Simulation summary

DD-r2SCAN predicts that the Y-Nb pair (Y(Hf)–Nb(Hf)) in monoclinic hafnium dioxide (in its lowest form at each charge) (remark: its two charges lie on unlike sites or axes; not checked against measurements) has a (-/0) defect level above the top of the valence band of 4.42 eV, a pressure coefficient of ε(0/-1) − EV of 20 meV/GPa and a pressure coefficient of the energy separation from the (0/-1) level up to the CBM of -12 meV/GPa.